FePd<sub>2</sub>Ni [P2/m, no. 10] was studied in DFT-HSE06, where its density of states within about 0.2 eV of the Fermi level equals 0.305 states/eV per atom, its spin polarisation near the Fermi level equals -33.26 % and its largest spin moment on one atom equals 3.449 μB.